Calculated properties

According to rev-vdW-DF2, an ordered monolayer of the phosphonic acid C6H6F9O3P (R-PO(OH)2 → RPO3H* + H*, R = 1H,1H,2H,2H-perfluorohexyl, H* on a surface anion) on clean monoclinic HfO₂(001) (remark: not checked against measurements; the surface may rebuild to a lower form; a small difference, which magnifies errors; at one density or more, protons moved, so the layer isn't quite the equation's product; at one density or more, includes a rearrangement of the surface) has a reaction energy per additional molecule as coverage goes from 1.90 to 2.53 nm⁻² (negative if favourable) of -2.8 eV and a reaction energy per additional molecule as coverage goes from 2.53 to 3.79 nm⁻² (negative if favourable) of -3.2 eV.
According to BEEF-vdW on rev-vdW-DF2 geometries, an ordered monolayer of the thiol C6H6S (R-SH → RS* + ½ H2, R = phenyl) on pristine (110) facet of Ta (remark: not checked against measurements; a small difference, which magnifies errors; at one density or more, a ring has leant over, and binds through its carbons; at one density or more, a packing with broken molecules is lower, so the layer may not last) has a reaction energy per additional molecule as coverage goes from 3.72 to 4.35 nm⁻² (negative if favourable) of -2.8 eV.
According to rev-vdW-DF2, an ordered monolayer of the alcohol C18H38O (R-OH → RO* + H*, R = octadecyl, H* on a surface anion) on bare rutile SnO2(110) (remark: not checked against measurements; sensitive to the slab's thickness; a small difference, which magnifies errors; at one density or more, protons moved, so the layer isn't quite the equation's product) has a reaction energy per additional molecule as coverage goes from 3.11 to 4.66 nm⁻² (negative if favourable) of -2.2 eV.